Calculated properties

formula  symmetry  functional  remark  result
BiLaBa  I4/mmm  r²SCAN+rVV10  -  11 component of the elastic stiffness tensor in Voigt notation 52.7 GPa; 12 component of the elastic stiffness tensor in Voigt notation 21.5 GPa; 13 component of the elastic stiffness tensor in Voigt notation 22.4 GPa; 33 component of the elastic stiffness tensor in Voigt notation 58.5 GPa; 44 component of the elastic stiffness tensor in Voigt notation 14.1 GPa; 66 component of the elastic stiffness tensor in Voigt notation 26.0 GPa
TaMnO3F  P-1  r²SCAN+U  -  11 component of the elastic stiffness tensor in Voigt notation 242 GPa; 12 component of the elastic stiffness tensor in Voigt notation 67.0 GPa; 13 component of the elastic stiffness tensor in Voigt notation 99.7 GPa; 22 component of the elastic stiffness tensor in Voigt notation 177 GPa; 23 component of the elastic stiffness tensor in Voigt notation 67.2 GPa; 33 component of the elastic stiffness tensor in Voigt notation 265 GPa
Ni10ScY  Pmmm  r2SCAN  -  44 component of the elastic stiffness tensor in Voigt notation 74.3 GPa; 55 component of the elastic stiffness tensor in Voigt notation 75.4 GPa; 66 component of the elastic stiffness tensor in Voigt notation 78.6 GPa
C6H6BBrO2  P-1  r²SCAN+rVV10  -  45 component of the elastic stiffness tensor in Voigt notation -1.0 GPa; 46 component of the elastic stiffness tensor in Voigt notation 4.1 GPa; 56 component of the elastic stiffness tensor in Voigt notation -1.4 GPa
MnZnF5  C2/c  r²SCAN+U  elastically unstable  44 component of the elastic stiffness tensor in Voigt notation 9.1 GPa; 55 component of the elastic stiffness tensor in Voigt notation 51.8 GPa; 66 component of the elastic stiffness tensor in Voigt notation 7.7 GPa; 15 component of the elastic stiffness tensor in Voigt notation 46.3 GPa; 25 component of the elastic stiffness tensor in Voigt notation -26.7 GPa; 35 component of the elastic stiffness tensor in Voigt notation -9.9 GPa
Au2IrSc8  C2/m  r2SCAN  -  44 component of the elastic stiffness tensor in Voigt notation 55.2 GPa; 55 component of the elastic stiffness tensor in Voigt notation 28.0 GPa; 66 component of the elastic stiffness tensor in Voigt notation 52.0 GPa; 15 component of the elastic stiffness tensor in Voigt notation -7.4 GPa; 25 component of the elastic stiffness tensor in Voigt notation 0.4 GPa; 35 component of the elastic stiffness tensor in Voigt notation -1.4 GPa
Ba2LaIrO6  P42/m  r2SCAN  -  11 component of the elastic stiffness tensor in Voigt notation 186 GPa; 12 component of the elastic stiffness tensor in Voigt notation 115 GPa; 13 component of the elastic stiffness tensor in Voigt notation 79.5 GPa; 33 component of the elastic stiffness tensor in Voigt notation 272 GPa; 44 component of the elastic stiffness tensor in Voigt notation 16.7 GPa; 66 component of the elastic stiffness tensor in Voigt notation 92.5 GPa
SrScRh4  F-43m  r2SCAN  -  11 component of the elastic stiffness tensor in Voigt notation 199 GPa; 12 component of the elastic stiffness tensor in Voigt notation 125 GPa; 44 component of the elastic stiffness tensor in Voigt notation 54.9 GPa